First-principles data

TiV2Se4 (space group C2/m) / r²SCAN / total magnetic moment per atom: 0.00 Bohr magnetons per atom
Zr5Zn4 (space group P63/mcm) / r²SCAN / total magnetic moment per atom: 0.00 Bohr magnetons per atom
AgO9Pu2Tl3 (space group P-3m1) / r²SCAN+U / total magnetic moment per atom: 0.00 Bohr magnetons per atom
Pt3Rb2Se6U (space group Fmmm) / r²SCAN+rVV10 / total magnetic moment per atom: 0.17 Bohr magnetons per atom
maxwellite (AsFFeNaO4) / r²SCAN+U / total magnetic moment per atom: 0.00 Bohr magnetons per atom
AlPd4V (space group P4/mmm) / r²SCAN / total magnetic moment per atom: 0.00 Bohr magnetons per atom
IrNi2Si (space group P4/mmm) / r²SCAN / total magnetic moment per atom: 0.20 Bohr magnetons per atom
Ni4PtSn (space group P6/mmm) / r²SCAN / total magnetic moment per atom: 0.35 Bohr magnetons per atom
Al3AuTi2 (space group R-3m) / r²SCAN / total magnetic moment per atom: 0.26 Bohr magnetons per atom
Cl6RhTl2 (space group R-3) / r²SCAN+rVV10 / total magnetic moment per atom: 0.10 Bohr magnetons per atom
Ba5Ga2 (space group Ibam) / r²SCAN / total magnetic moment per atom: 0.00 Bohr magnetons per atom
CrSb2Ti5 (space group I4/mcm) / r²SCAN / total magnetic moment per atom: 0.00 Bohr magnetons per atom
Fe2PtRh5 (space group I4/mmm) / r²SCAN / total magnetic moment per atom: 1.04 Bohr magnetons per atom
BCr2Pt6 (space group Fm-3m) / r²SCAN / total magnetic moment per atom: 0.83 Bohr magnetons per atom
Cs2TlWF6 (space group Fm-3m) / r²SCAN+U / total magnetic moment per atom: 0.30 Bohr magnetons per atom
ClNpO8P2 (space group C2/m) / r²SCAN / total magnetic moment per atom: 0.00 Bohr magnetons per atom